DFT results

r2SCAN+rVV10 gives the hexagonal manganese bismuth (10-11)/tetragonal Ba2ZnN2 (101) interface a shortest distance across of 1.94 Å and an interface dipole of 2.77 eV. r2SCAN+rVV10 with HSE06 band edges gives Fm-3m Ag(110) on Pmn21 Cu2HgSiS4(010) (remark: this method failed a lab check: a barrier's change between two metals on one substrate) an electron barrier of 0.232 eV and a hole barrier of 1.41 eV. r2SCAN+rVV10 gives the body-centered tetragonal indium (101)/hexagonal tungsten carbide (10-10) interface, coincidence cell 4 a work of separation of 2.05 J/m², a shortest distance across of 2.25 Å and a contact potential of -1.51 eV. r2SCAN+rVV10 predicts that the cubic YPd3 (111)/trigonal zirconium disulfide (0001) interface has a shortest distance across of 2.47 Å and an interface dipole of -1.28 eV. r2SCAN+rVV10 with HSE06 band edges gives a film of cubic zinc selenide (100) on tetragonal thorium oxytelluride (001), coincidence cell 2 a valence offset (film less substrate) of -0.160 eV and a conduction offset (film less substrate) of 1.64 eV. r2SCAN+rVV10 with HSE06 band edges gives a film of cubic barium fluoride (111) on tetragonal barium triselenide (100) a valence offset (film less substrate) of -4.26 eV and a conduction offset (film less substrate) of 2.71 eV. DFT-r2SCAN predicts that Zn4SeS3 (R3m) has a volume of 20.3 Å³ per atom. r2SCAN+rVV10 with HSE06 band edges gives Fm-3m Li2Te(111) on I4/mmm La2O2Te(101), fit 2 a valence offset (film less substrate) of -0.545 eV and a conduction offset (film less substrate) of -0.242 eV.